compound & symmetry & system & method & result \\
\hline
calcium lanthanum telluride (CaLa$_2$Te$_3$) & P$\bar{3}$m1 & applied [0001]–[1$\bar{1}$00] shear of +5.4% & AM05 & N(E) within ~0.2 eV of E$_F$ 0.432 states/eV per atom; energy difference ΔE with respect to the unstrained lattice 13.40 meV atom⁻¹; shear stress 2.494 GPa \\
W-Ru compound WRu$_3$ & Pm$\bar{3}$m & - & N12 & N(E) within ~0.2 eV of E$_F$ 0.917 states/eV per atom; mean magnitude of the group velocity on the Fermi surface 4.824 10⁵ m/s \\
TaMo6 & R-3m & - & GAM & N(E) within ~0.2 eV of E$_F$ 0.496 states/eV per atom \\
Fe-Pt compound Fe$_2$Pt & Fd$\bar{3}$m & - & optB86b-vdW & N(E) within ~0.2 eV of E$_F$ 0.767 states/eV per atom; spin polarisation in the vicinity of the Fermi level -0.88 %; maximum atom-resolved spin moment 2.299 μB \\
Ta-V-Co compound TaVCo$_6$ & Cmmm & - & PBEsol & N(E) within ~0.2 eV of E$_F$ 1.109 states/eV per atom; spin polarisation in the vicinity of the Fermi level -31.04 %; VRH shear modulus G 115.0 GPa; modulus of elasticity (Hill average) 297.2 GPa; maximum atom-resolved spin moment 0.978 μB; VRH Poisson's ratio 0.291 \\
MgTiIrPt & I-4m2 & - & r2SCAN+SOC & N(E) within ~0.2 eV of E$_F$ 0.289 states/eV per atom; mean magnitude of the group velocity on the Fermi surface 6.272 10⁵ m/s \\
MoPt2Au & P4/mmm & on the lattice of MoPt2Cu & AM05 & N(E) within ~0.2 eV of E$_F$ 0.515 states/eV per atom; mean magnitude of the group velocity on the Fermi surface 5.358 10⁵ m/s \\
SrZnSn3 & I4mm & - & r²SCAN & N(E) within ~0.2 eV of E$_F$ 0.341 states/eV per atom; orientationally averaged unscreened plasma frequency 6.156 eV; product of resistivity and electron mean free path, averaged over directions 15.02 10⁻¹⁶ Ω m² \\
scandium indium oxide (Sc$_3$InO) & Pmmm & - & optB88-vdW & N(E) within ~0.2 eV of E$_F$ 0.593 states/eV per atom \\
aluminum lead phosphide (AlPbP) & R3m & - & PBEsol & N(E) within ~0.2 eV of E$_F$ 0.407 states/eV per atom \\
Cd5Cu & P4/mmm & - & WC & N(E) within ~0.2 eV of E$_F$ 0.379 states/eV per atom \\
ordered V$_3$Mo$_{0.5}$W$_{1.5}$ & Amm2 & - & optB88-vdW & N(E) within ~0.2 eV of E$_F$ 1.008 states/eV per atom \\